DFT results

With HSE06, we obtain for TaW3Mo4 (space group Pmmm) a cell volume per atom of 15.8 A^3/atom.

With AM05, we obtain for ZrPdAuSn (space group F-43m) (using the ZrPdCuSn cell parameters) (remark: doubtful) a mean Fermi velocity ⟨vF⟩ of 6.557 10⁵ m/s.

Calculations on Cs2Ca2SbBi (space group P4mm) with rev-vdW-DF2 yield an enthalpy of formation of -0.83 eV/atom.

Calculations on HfZrSe2Te2 (space group P3m1) with HSE06 (remark: doubtful) yield a theoretical Eg^dir of 0.949 eV.

With r²SCAN, we obtain for LiKAl2S4 (space group I-4) a cell volume per atom of 22.6 A^3/atom.

Calculations on In2S2Te (space group R3m) with r²SCAN+rVV10 yield a lowest optical phonon frequency at Γ (imaginary shown as negative) of -58.10 1/cm.

Calculations on K3RbGe2As4 (space group Cm) (uniaxial strain ∥ [100]: +1%) with PBEsol (remark: doubtful) yield an average high-frequency dielectric constant of 7.182 and a zero-frequency electronic refractive index (directional average) of 2.680.

With HISS+SOC, we obtain for Ca2AgY (space group P4mm) (on the lattice of Ca2MgY) a mean density of states in a window of roughly ±0.2 eV centred on EF of 0.930 states/eV per atom and a mean Fermi velocity ⟨vF⟩ of 3.285 10⁵ m/s.

With r²SCAN, we obtain for AgZn2GaTe4 (space group I-42m) a lowest optical phonon frequency at Γ (imaginary shown as negative) of 43.22 1/cm, an in-plane (⊥ c) lattice thermal conductivity at 300 K of 4.947 W/mK and an orientation-averaged phonon thermal conductivity at 300 K for isotopically pure material of 4.948 W/mK.

With MS-B86bl, we obtain for EuPd2Pt2Ag (space group Imm2) (remark: doubtful: it includes the strain energy of another functional's geometry) an enthalpy of formation of -0.50 eV/atom.

With AM05, we obtain for BaPtGaSn2 (space group Fmm2) a cell volume per atom of 24.5 A^3/atom.

Calculations on KLaSTe (space group R3m) with PBEsol yield a static k value of 13.1.

With PBEsol, we obtain for BaSrPt2As2 (space group P-3m1) a mean density of states in a window of roughly ±0.2 eV centred on EF of 0.691 states/eV per atom, a VRH shear modulus G of 33.01 GPa, a Young's modulus (Voigt–Reuss–Hill average) of 86.86 GPa, an elastic modulus C11 of 160.3 GPa, an elastic modulus C12 of 94.48 GPa and an elastic modulus C13 of 39.82 GPa.

With HSE06, we obtain for BaPt2Zn2 (space group I4/mmm) (at 1 GPa) a theoretical Eg of 0.00 eV.

Calculations on VZn (space group P2_1/m) with HSE06 yield a cell volume per atom of 13.6 A^3/atom.

Calculations on Au2InSn (space group I-4m2) with PBEsol (remark: without LO-TO splitting) yield a top zone-centre optical mode of 142 1/cm.

With PET-OMAD-S (machine-learned potential), we obtain for V10InGa (space group C2/m) ((100) plane strained biaxially by -1%) (remark: without LO-TO splitting) a top zone-centre optical mode of 321 1/cm.

In experiments on Si (Fd-3m) at ambient pressure, the highest zone-centre phonon is 520 cm⁻¹ (Raman scattering). Calculations on silicon-III (at 4 gigapascals) with PET-OMAD-S (machine-learned potential) (remark: without LO-TO splitting) yield a top zone-centre optical mode of 492 1/cm.

Calculations on FrCsAt2 (space group P4/mmm) (+1.6% biaxial strain in the (001) plane, other dimensions held) with r²SCAN yield a lowest optical phonon frequency at Γ (imaginary shown as negative) of 26.39 1/cm, an average high-frequency dielectric constant of 3.373, a zero-frequency electronic refractive index (directional average) of 1.837 and a birefringence Δn (ne − no) of -0.001.

Calculations on Sc3LaAl8 (space group P3m1) with MACE-MPA-0 (machine-learned potential) yield a VRH shear modulus G of 53.46 GPa, a Young's modulus (Voigt–Reuss–Hill average) of 132.3 GPa, an elastic modulus C11 of 159.3 GPa, an elastic modulus C12 of 45.53 GPa, an elastic modulus C13 of 53.12 GPa and an elastic modulus C33 of 135.1 GPa.

Calculations on Cs2PbClI4Br (space group I4mm) with HSE06 yield a cell volume per atom of 45.1 A^3/atom.

Calculations on SrAl3Si (space group I4mm) with MS-PBEl yield a cell volume per atom of 21.6 A^3/atom.

Calculations on RbIrS2 (space group R3m) with LDA yield a cell volume per atom of 20.0 A^3/atom.

With rSCAN, we obtain for AcAg2BSe2S2 (space group C2) a theoretical Eg of 0.70 eV.

With r²SCAN, we obtain for PbSi2CGe2 (space group P3m1) ((11-20) plane strained biaxially by +2%) (remark: without LO-TO splitting) a top zone-centre optical mode of 710 1/cm.

Calculations on NbAuAl (space group P63/mmc) with PBEsol yield a bulk resistivity × MFP, basal plane of 17.73 10⁻¹⁶ Ω m², an out-of-plane (c-axis) ρλ product of 12.46 10⁻¹⁶ Ω m², a Poisson's ratio (Hill) of 0.305, a polycrystalline longitudinal sound velocity of 5.075 km/s, a S-wave velocity of the polycrystalline material of 2.687 km/s and a Debye temperature from elastic wave velocities of 351.8 K.

With HSE06, we obtain for Ta2PtPd (space group Cmmm) ((001) plane strained biaxially by +0.5%) a mean density of states in a window of roughly ±0.2 eV centred on EF of 0.479 states/eV per atom, a mean Fermi velocity ⟨vF⟩ of 6.656 10⁵ m/s, an E_strain of 1.238 meV per atom and a mean in-plane stress (negative in compression) of 2.575 GPa.

With PBEsol, we obtain for Ca2Zn2SiAl (space group P-6m2) a mean density of states in a window of roughly ±0.2 eV centred on EF of 0.468 states/eV per atom, a VRH shear modulus G of 37.95 GPa, a Young's modulus (Voigt–Reuss–Hill average) of 91.32 GPa, an elastic modulus C11 of 139.9 GPa, an elastic modulus C12 of 30.12 GPa and an elastic modulus C13 of 36.07 GPa.

Calculations on Cd2HgZn3O6 (space group P3m1) with HSE06 yield a conduction-band effective mass of 0.16 m_0.

Calculations on Sc2AsTe (space group R-3m) with HSE06 yield a lowest optical phonon frequency at Γ (imaginary shown as negative) of 123.6 1/cm.

Calculations on Cs2KMoBrF5 (space group I4mm) with HSEsol yield a VRH shear modulus G of 8.56 GPa, a Young's modulus (Voigt–Reuss–Hill average) of 22.54 GPa, a highest Γ-point phonon frequency of the simulation cell of 495.6 1/cm, a highest spin moment of any atom of 1.936 μB, a Poisson's ratio (Hill) of 0.316 and a polycrystalline longitudinal sound velocity of 2.786 km/s.

Calculations on Cu4Sn (space group I4/m) with r²SCAN yield a cell volume per atom of 13.5 A^3/atom.